Computed values

1. molybdenum mononitride (MoN) (P6<sub>3</sub>/mmc): r²SCAN density of states within about 0.4 eV of the Fermi level 0.388 states/eV per atom
2. Nb<sub>3</sub>WMo<sub>4</sub> (P4/mmm), Ta<sub>Mo</sub> defect (8-fold site), 25% Ta: r²SCAN lattice constant a 3.210 Å, lattice constant c 13.00 Å, mean distance from the doped site to its 8 nearest neighbours 2.853 Å, change in volume per atom 1.860 %